r²SCAN predicts that Ni6 Sc2 Si1 (C2/m) has an ε″ (interband, 0.5 eV) of 82, an ε″ (interband, 0.75 eV) of 64, an ε″ (interband, 1 eV) of 46, an ε″ (interband, 1.25 eV) of 36, an ε″ (interband, 1.5 eV) of 32 and an ε″ (interband, 2 eV) of 21.